formula, space group, system, theory, remark, result
2H-WSe2, -, Cd atom occupying a W lattice site (Cd_W), r²SCAN+rVV10, -, Bader charge on Cd for defect charge state q = +1 0.76 e; Bader charge on Cd for defect charge state q = 0 0.77 e; Bader charge on Cd for defect charge state q = -1 0.79 e
polar orthorhombic ZrO2, -, Cd atom occupying a Zr lattice site (Cd_Zr), DFT (r2SCAN), -, Bader charge on Cd for defect charge state q = 0 1.36 e; Bader charge on Cd for defect charge state q = -1 1.43 e; Bader charge on Cd for defect charge state q = -2 1.37 e
AlN, -, Cd atom occupying an Al lattice site (Cd_Al), DFT (r2SCAN), -, Bader charge on Cd for defect charge state q = -1 0.96 e
ordered Ga0.125Al0.875N, #8, "Cd atom occupying a Ga lattice site (Cd_Ga), alloy with an ordered atomic arrangement", DFT (r2SCAN), -, Bader charge on Cd for defect charge state q = -1 0.95 e
bixbyite In2O3, Ia-3, "Cd on In's site, on the 24d site with 6 O neighbours at a mean 2.19 Å", DFT (r2SCAN), this charge state isn't settled, Bader charge on Cd for defect charge state q = +1 1.42 e; Bader charge on Cd for defect charge state q = -1 1.30 e
hexagonal La2O3, #164, Cd atom occupying a La lattice site (Cd_La), DFT (r2SCAN), -, Bader charge on Cd for defect charge state q = +1 1.24 e; Bader charge on Cd for defect charge state q = -1 1.23 e; Bader charge on Cd for defect charge state q = -3 0.16 e
α-Si3N4, -, "Cd atom occupying a Si lattice site (Cd_Si), 6c site, 4-fold coordinated by nitrogen, average site–N distance 1.73 Å", DFT (r2SCAN), -, Bader charge on Cd for defect charge state q = 0 1.14 e; Bader charge on Cd for defect charge state q = -2 1.09 e
(111) facet of CdF2, -, "top Cd atom (originally bonded to 7 F) carrying 1 hfac (the surface has 1 F fewer), periodic surface cell, 1.50 nm² in area", r²SCAN+rVV10, -, atomic charge of Cd from Bader analysis 1.52 e; summed ligand Bader charge -0.77 e; Cd atom outward displacement 0.13 Å; shortest surface bond of the Cd atom 2.30 Å; number of bonds still linking the Cd atom to the surface 6
ZnO, -, Cd atom occupying a Zn lattice site (Cd_Zn), DFT (r2SCAN), -, Bader charge on Cd for defect charge state q = 0 1.21 e
CuAu-I Ga0.5Al0.5As, -, "Cd atom occupying an Al lattice site (Cd_Al), alloy with an ordered atomic arrangement", DFT (r2SCAN), -, Bader charge on Cd for defect charge state q = 0 0.53 e; Bader charge on Cd for defect charge state q = -1 0.52 e
baddeleyite-type HfO2, -, Cd atom occupying a Hf lattice site (Cd_Hf), DFT (r2SCAN), -, Bader charge on Cd for defect charge state q = 0 1.37 e; Bader charge on Cd for defect charge state q = -2 1.37 e